hafnium zirconate (HfZrO4) (Pc, No. 7), substitutional Sr on the Hf site adjacent to an interstitial H atom, polar orthorhombic phase, Hf and Zr in alternate (001) planes, charge -3, atom: Sr with 7 O at 2.34 to 2.51 Å and 1 H at 2.40 Å, part of the defect
functional: r2SCAN ΔSCF
remark: such values missed their lab check, which had only other elements
Sr 3d binding energy minus that of strontium substituting for hafnium in charge state -2: 0.11 eV
Sr 3d initial-state CLS vs. Sr_Hf (q = -2): 0.16 eV
Sr 3d XPS shift due to final-state effects (referenced to strontium substituting for hafnium in the -2 charge state): -0.05 eV

tetragonal strontium titanium trioxide (I4/mcm, No. 140), substitutional Ir on the Ti site, charge -1, atom: Sr with 12 O at 2.67 to 2.86 Å and 1 Ir at 3.38 Å, 3.4 Å from the defect
functional: PBEsol ΔSCF on r2SCAN geometries
remark: such values missed their lab check, which had only other elements
ΔEB(Sr 3d) relative to the perfect crystal: 0.15 eV

monoclinic hafnium(IV) oxide, substitutional Sr on the Hf site adjacent to an interstitial H atom, charge -1, atom: Sr with 7 O at 2.27 to 2.46 Å and 1 H at 2.76 Å, part of the defect
functional: HSE06 ΔSCF on r2SCAN geometries
remark: such values missed their lab check, which had only other elements
Sr 3d binding energy minus that of strontium substituting for hafnium in charge state -2: 0.42 eV